am-InGaZnO4, O atom (bonded to 2 In and 1 Zn; to 2 In and 2 Zn without the defect; 2.70 Å from the defect) at interstitial H (charge +1; as a hydroxyl; nearest metals Zn at 2.5 Å, In at 2.6 Å, Ga at 3.0 Å, In at 3.0 Å and In at 3.2 Å) by r2SCAN meta-GGA (remark: not checked against measurements; a learned potential made the glass; includes a lasting rearrangement of the glass; without the cell's charged background, about 0.2 eV higher per unit of positive charge; with the core hole its sign may differ) -> initial-state oxygen 1s core-electron binding energy minus its mean value in the film without defects -0.63 eV, ΔE_B(O 1s, initial state) with respect to the same site in the defect-free cell -0.83 eV